First-principles data

We ran LAK on r2SCAN geometries on an O atom (bonded to 1 In, 1 Ga and 1 Zn at 1.79 to 2.15 Å) in amorphous InGaZnO4 generated with a cooling rate of 3 K/ps (melt-quench model no. 5, without defects) (remark: such values missed their lab check; a learned potential made the glass) and found that its ¹⁷O QCC (C_Q) is 5.06 MHz.